{"formula": "elementary step CH2CHCH2* → CH2CHCH* + H* on CoSi(100) (Co/Si termination, Si precoverage 13.7 nm⁻²)", "case": "1.17 nm² surface supercell", "xc": "harmonic transition-state theory on rev-vdW-DF2", "remark": "this method missed its lab check on clean surfaces' barriers; the surface itself rearranges; the layer rearranges into a higher form than its reference, and a lower one may exist; the barrier may be far too high, as the path may not begin at the reactant's lowest pose", "log10 of the forward rate constant in s⁻¹ (200 °C)": -6.3, "log10 of the forward rate constant in s⁻¹ (300 °C)": -2.8, "log10 of the forward rate constant in s⁻¹ (400 °C)": -0.2}
{"formula": "bare Mo(110) surface", "case": "methanethiol adsorbed, 1.12 nm² surface unit cell", "xc": "optB88-vdW//r2SCAN+rVV10", "remark": "not checked against measurements", "molecular adsorption energy (negative if bound) [eV]": -1.57}
{"formula": "wurtzite AlN co-doped with Mg (16.7% of cation sites) and Ta (8.33% of cation sites)", "case": "(0001)-oriented film at -1% biaxial strain, single Al36Mg8Ta4N48 special quasirandom structure", "xc": "r2SCAN+rVV10", "mean Born effective charge of N (perpendicular to c) [e]": -2.55, "mean Born effective charge of N (along c) [e]": -2.72}
{"formula": "hydroxylated (-111) surface of monoclinic HfO2 with 2.3 terminal OH/nm² and 2.3 bridging OH/nm²", "case": "band of the antisymmetric Hf-O stretch of O bonded to two Hf (mixed with the antisymmetric Hf-O stretch of O bonded to three Hf; one mode per cell) at the reacting site after the step (O)2HfCl2* + H2O → (O)2HfCl(OH)* + HCl (earlier: HfCl4 binds at O-H and loses Cl as HCl, then the grafted group loses Cl as HCl to another O-H), 1.3 nm² supercell", "xc": "rev-vdW-DF2", "remark": "the product may have lower forms", "mean length of the stretching bonds [Å]": 1.909}
{"formula": "free pair of neutral helium and lead atoms", "case": "for the lowest-energy unrestricted determinant found", "xc": "scalar-relativistic r2SCAN", "expectation value of S² (2.4 Å apart)": 2.00, "expectation value of S² (2.6 Å apart)": 2.00}
{"formula": "dissociation of SiH3N(C(CH3)(NCH3))(CH3)* into SiH2N(C(CH3)(NCH3))(CH3)* and H* on Ru(0001)", "xc": "harmonic transition-state theory on RPBE//rev-vdW-DF2", "remark": "it probably has a faster way to split; no saddle, as the path falls straight to the products; a reactant or product has no intact minimum", "log10 of the backward rate constant in s⁻¹ (300 °C, per site at unit coverages)": 7.1}
{"formula": "bare TiSi2(001) in the C54 phase", "case": "reaction [C5H7O2]* + Hf(NMe2)4 → NMe2* + [C5H7O2]Hf(NMe2)3* (Hf(NMe2)4 = tetrakis(dimethylamido)hafnium) at a full inhibitor layer of acetylacetone (enol) (bound by Hacac → C5H7O2* + H*; 2.6 per nm²), in-plane cell area 1.57 nm², pressure of the gas 10 Pa", "xc": "transition-state theory on rev-vdW-DF2//r2SCAN+rVV10", "remark": "not checked against measurements; from a constrained structure, not a true saddle; the slab has a lower form; with estimated vibrations", "log10 of the rate constant of the reaction from the adsorbed state in s⁻¹ (250 °C)": -11.6}
{"formula": "the gas-phase dissociative ionization e⁻ + AlMe3(py) → AlMe3⁺ + pyridine + 2 e⁻", "case": "py: pyridine", "xc": "PBE0-D3(BJ)//ωB97X-D3(BJ)", "remark": "not checked against measurements", "thermochemical threshold energy at 0 K [eV]": 9.85}
{"formula": "gas-phase reaction [LuCl3]2 → 2 LuCl3", "xc": "a collision-limit estimate on PBE0-D3(BJ)", "remark": "not checked against measurements", "log10 of an upper bound on the high-pressure rate constant in s⁻¹ (200 °C)": -5.5, "log10 of an upper bound on the high-pressure rate constant in s⁻¹ (300 °C)": -1.2, "log10 of an upper bound on the high-pressure rate constant in s⁻¹ (400 °C)": 1.7}
{"formula": "polar Pca2₁ phase of HfO2 with 3.12 cat.% Ba and compensating vacancies on 1.56% of O sites", "case": "coherently strained (001) film, 0% biaxial, disorder represented by one Hf31BaO63 quasirandom cell, single ferroelectric domain, 1-axis long, 3-axis parallel to the fluorite-referenced polarization", "xc": "r2SCAN", "remark": "not checked against measurements", "elastic constant C11 [GPa]": 363, "elastic constant C22 [GPa]": 378, "elastic constant C33 [GPa]": 383, "elastic constant C23 [GPa]": 122, "elastic constant C13 [GPa]": 104, "elastic constant C12 [GPa]": 133}
{"formula": "(Al, Ta) co-doped rutile TiO2 with 1 Al and 1 Ta on Ti sites in 16 formula units", "case": "lowest arrangement found, stress-free, space group Fmmm, the ideal rutile cell's axes a ≤ b", "xc": "PBEsol on r2SCAN+rVV10 geometries", "remark": "not checked against measurements", "mean Born effective charge of Ti along a [e]": 6.15, "mean Born effective charge of Ti along b [e]": 6.15, "mean Born effective charge of Ti along c [e]": 7.44, "mean Born effective charge of Ta along a [e]": 6.87, "mean Born effective charge of Ta along b [e]": 6.87, "mean Born effective charge of Ta along c [e]": 8.93}
{"formula": "amorphous indium gallium zinc oxide with an atomic ratio of In:Ga:Zn = 4:1:1", "case": "O atom (bonded to 4 In; 3.05 Å from the defect) at an O vacancy (charge 0; the missing O was bonded to 3 In and 1 Zn; nearest metals In at 1.7 Å, In at 2.1 Å, Zn at 2.3 Å, In at 2.4 Å and Zn at 3.3 Å)", "xc": "HSE06 on r2SCAN geometries", "remark": "such values missed their lab check; a learned potential made the glass; it may ionize in a larger cell", "quadrupole coupling C_Q of ¹⁷O [MHz]": 2.61}
{"formula": "2×1-reconstructed Si(100) with each dimer atom terminated by one H", "case": "reaction Si-H* + HfI4 → Si-HfI3* + HI (ligand exchange on a hydrogen-ended surface), surface cell area 1.18 nm²", "xc": "ωB97M-V//r2SCAN+rVV10", "remark": "not checked against measurements", "activation barrier (from the adsorbed state) [eV]": 1.73, "transition-state energy (relative to the separated reactants) [eV]": 1.11, "reverse barrier (from the adsorbed products) [eV]": 0.31, "overall barrier (largest rise from any state to a later one, desorption included) [eV]": 1.77}
{"formula": "amorphous InGaZnO4 (cooled at 270 K/ps)", "case": "O atom (bonded to 3 In and 1 Zn at 2.05 to 2.45 Å), defect-free, quenched sample 6", "xc": "r2SCAN with semicore states", "remark": "such values missed their lab check; a learned potential made the glass", "quadrupole coupling C_Q of ¹⁷O [MHz]": 2.36}
{"formula": "gas-phase dissociation ZrEt4 → ZrEt3 + C2H5", "xc": "ωB97M-V//ωB97X-D3(BJ)", "remark": "not checked against measurements", "bond dissociation energy at 0 K [eV]": 2.99}
{"formula": "free pair of neutral silicon and tellurium atoms", "case": "head-on approach along the lowest potential curve found, at the stated c.m. energy", "xc": "scalar-relativistic MP2", "remark": "not checked against measurements", "distance of closest approach (at 1 eV) [Å]": 1.744, "distance of closest approach (at 3 eV) [Å]": 1.688, "distance of closest approach (at 10 eV) [Å]": 1.554, "distance of closest approach (at 30 eV) [Å]": 1.345, "distance of closest approach (at 100 eV) [Å]": 1.049, "distance of closest approach (at 300 eV) [Å]": 0.800}